Calculated properties

1. Bi2In2As3Br3, nanosheet: r2SCAN+rVV10 (remark: doubtful) ionization potential (IP) 5.6 eV
2. Sb2S3, sheet, +1% biaxial strain in its plane: PBEsol+D3 ionization potential (IP) 6.0 eV
3. GaAsSe2Te, nanosheet: DFT (r2SCAN) (remark: doubtful) ionization potential (IP) 5.5 eV
4. BiSbS3, sheet: HSE06@PBE (remark: doubtful) ionization potential (IP) 6.4 eV
5. tungsten disulfide, nanosheet, under an in-plane biaxial strain of -2%: hybrid DFT (HSE06) ionization potential (IP) 6.1 eV
6. SiP, sheet, on the lattice of GeP: DFT (PBEsol) ionization potential (IP) 5.7 eV
7. ZrSnS2Se2, nanosheet, under an in-plane biaxial strain of +1.5%: hybrid DFT (HSE06) (remark: doubtful) ionization potential (IP) 6.6 eV
8. vanadium ditelluride, nanosheet: DFT (PBE) ionization potential (IP) 5.1 eV
9. GeSe, sheet: HSEsol ionization potential (IP) 5.2 eV
10. ScTeCl, nanosheet, in-plane uniaxial ε = +3.6%, ⊥ shortest lattice translation, other dimensions kept constant: DFT (r2SCAN) ionization potential (IP) 7.3 eV
11. Mg2GeBr6, nanosheet: PW91 ionization potential (IP) 6.6 eV
12. SnI2, sheet: DFT (PBEsol) ionization potential (IP) 5.8 eV
13. molybdenum disulphide, nanosheet, +0.5% uniaxial strain along the shortest lattice vector: DFT (LDA) ionization potential (IP) 6.0 eV
14. Ga2SeS, sheet: hybrid DFT (HSE06) (remark: doubtful) ionization potential (IP) 6.7 eV
15. Sn2Pb2P2IBr, sheet: HSE06+D3(BJ) (remark: doubtful) ionization potential (IP) 5.4 eV
16. ordered MoS1.5Se0.5, nanosheet, under an in-plane biaxial strain of +2%: SCAN (remark: doubtful) ionization potential (IP) 6.1 eV